{"compound": "aqueous [Zn(NH2OH)(OH)(H2O)4]⁺", "system": "octahedral, singlet, ligand bound by 1 amine N, protonated at O on N; ligand, in any protonation state: hydroxylamine", "method": "B3LYP-D4/C-PCM with no outer waters", "bond distance between the zinc centre and the ligand's amine N atom [Å]": 2.168, "Zn–O distance to the hydroxido ligand [Å]": 2.002, "length of the shortest Zn–OH₂ bond [Å]": 2.176, "longest Zn–OH2 bond length [Å]": 2.203}